Calculated properties

According to LAK on r2SCAN geometries, an In atom (neighbours O at 2.04, 2.06, 2.13, 2.18 and 2.31 Å; nearest metal Ga at 2.92 Å; 4.5 Å from the defect) at an O vacancy (charge +1; the missing O was bonded to 1 In and 3 Zn; nearest metals In at 2.1 Å, Zn at 2.1 Å, Zn at 2.4 Å, Zn at 3.0 Å and Zn at 3.1 Å) in low-density a-InGaZnO4 (ρ = 4.75 g/cm³) (remark: a learned potential made the glass; it may ionize in a larger cell; this form is never the stable one in HSE06) has a local s spin magnetization inside the PAW sphere of 0.008 electrons, a n_p↑ − n_p↓ within the atomic PAW sphere of 0.003 electrons and a d-projected spin population within the atomic PAW sphere of 0.000 electrons.
According to r2SCAN, an In atom (neighbours O at 2.07, 2.16, 2.19, 2.21 and 2.24 Å; nearest metal Zn at 2.93 Å; 2.05 Å from the defect) at an O vacancy (charge +1; the missing O was bonded to 1 In and 3 Zn; nearest metals Zn at 1.6 Å, In at 2.1 Å, Zn at 2.1 Å, Zn at 2.5 Å and Zn at 3.1 Å) in amorphous indium-zinc oxide (1:3 In:Zn) (remark: a learned potential made the glass; it may ionize in a larger cell; this form is never the stable one in HSE06) has a local s spin magnetization inside the PAW sphere of 0.009 electrons, a n_p↑ − n_p↓ within the atomic PAW sphere of 0.002 electrons and a d-projected spin population within the atomic PAW sphere of 0.002 electrons.